* HfSnO4 [Pmn21], (010) surface: HSE06, with the vacuum from r²SCAN+rVV10 ionisation potential at the HSE06 level 9.25 eV, electron affinity χ calculated with HSE06 5.07 eV
* GaS [R-3m], (0001) surface: HSE06, with the vacuum from r²SCAN+rVV10 ionisation potential at the HSE06 level 5.92 eV, EA (HSE06, most stable surface) 3.68 eV [expt.: GaS (P63/mmc): ionisation energy 6.5 eV]
* BeThAsN [R-3m, #166], (0001) surface: HSE06, with the vacuum from r²SCAN+rVV10 ionisation potential at the HSE06 level 5.48 eV, EA (HSE06, most stable surface) 3.94 eV
* Mo2O5Cl2 [P-1], (001) surface: HSE06, with the vacuum from r²SCAN+rVV10 ionisation potential at the HSE06 level 9.17 eV, EA (HSE06, most stable surface) 6.49 eV
* Ga<sub>2</sub>HgS<sub>4</sub> [I-4, #82], (100) surface: HSE06, with the vacuum from r²SCAN+rVV10 ionisation potential at the HSE06 level 7.45 eV, EA (HSE06, most stable surface) 4.66 eV
* ScTlO<sub>2</sub> [R-3m, #166], (10-11) surface: HSE06, with the vacuum from r²SCAN ionisation potential at the HSE06 level 5.00 eV, electron affinity χ calculated with HSE06 3.54 eV
* CdAl<sub>2</sub>O<sub>7</sub>B<sub>2</sub> [R32, #155], (10-14) surface: HSE06, with the vacuum from r²SCAN+rVV10 ionisation potential at the HSE06 level 8.56 eV, electron affinity χ calculated with HSE06 3.09 eV
* SrRaNa<sub>2</sub>As<sub>2</sub> [P4/nmm, #129], (001) surface: HSE06, with the vacuum from r²SCAN+rVV10 ionisation potential at the HSE06 level 1.84 eV, electron affinity χ calculated with HSE06 0.81 eV
* chalcopyrite AlAgSe<sub>2</sub> [I-42d, #122], (101) surface: HSE06, with the vacuum from r²SCAN+rVV10 ionisation potential at the HSE06 level 6.29 eV, EA (HSE06, most stable surface) 3.95 eV
* PbYCuS3 [Pnma], (001) surface, against: CdTe: HSE06, as a correction to r²SCAN+rVV10 ionisation potential at the HSE06 level 4.61 eV, electron affinity χ calculated with HSE06 2.12 eV
* SnSrLi<sub>2</sub>S<sub>4</sub> [I-42m, #121], (001) surface: HSE06, with the vacuum from r²SCAN+rVV10 ionisation potential at the HSE06 level 6.11 eV, electron affinity χ calculated with HSE06 2.46 eV
* Ta<sub>2</sub>TiO<sub>7</sub> [I-4m2, #119], (001) surface: HSE06, with the vacuum from r²SCAN+rVV10 ionisation potential at the HSE06 level 7.62 eV, electron affinity χ calculated with HSE06 4.44 eV
* TcLiO<sub>2</sub>F<sub>4</sub> [P-42<sub>1</sub>m, #113], (001) surface: HSE06, with the vacuum from r²SCAN+rVV10 ionisation potential at the HSE06 level 10.08 eV, EA (HSE06, most stable surface) 5.68 eV
* B6As [R-3m], (01-12) surface: HSE06, with the vacuum from r²SCAN+rVV10 ionisation potential at the HSE06 level 6.49 eV, EA (HSE06, most stable surface) 3.02 eV
* BeGa2Br4 [P21], (10-1) surface, against: Si: HSE06, with the vacuum from r²SCAN+rVV10 ionisation potential at the HSE06 level 6.21 eV, electron affinity χ calculated with HSE06 2.53 eV